First-principles data

## Au5Pb [P6/mmm]
DFT-PBEsol results
shear modulus: 25 GPa
tensile modulus: 70 GPa

## K₂MgSi₂Ti [P4̄m2]
DFT-r2SCAN results
shear modulus: 19 GPa
tensile modulus: 47 GPa

## Cs₇CuPb₈ [Pa3̄]
r²SCAN+rVV10 results
shear modulus: 5 GPa
tensile modulus: 13 GPa

## LiRu7Rh4 [P3m1]
DFT-PBEsol results
shear modulus: 123 GPa
tensile modulus: 316 GPa

## Ge₂Tc₅Ti₂ [P3m1]
DFT-PBEsol results
shear modulus: 93 GPa
tensile modulus: 248 GPa

## Sc8AsSe7 [Fm-3m]
DFT-r2SCAN results
shear modulus: 46 GPa
tensile modulus: 117 GPa

## titanium monoantimonide [P6₃/mmc]
DFT-r2SCAN results
shear modulus: 47 GPa
tensile modulus: 119 GPa

## N₄Ti₄V [I4/m]
DFT-r2SCAN results
shear modulus: 155 GPa
tensile modulus: 378 GPa

## HfTaN2 [P63/mmc]
DFT-r2SCAN results
shear modulus: 147 GPa
tensile modulus: 381 GPa

## CaO₆Pd₂Pt [Cmmm]
DFT-r2SCAN results
shear modulus: 69 GPa
tensile modulus: 185 GPa

## Fe₂K₃O₁₈ScSe₆ [P3̄1m]
DFT-r2SCAN results
shear modulus: 21 GPa
tensile modulus: 55 GPa

## CN₃NbSc₂Ti [P6₃mc]
DFT-PBEsol results
shear modulus: 190 GPa
tensile modulus: 458 GPa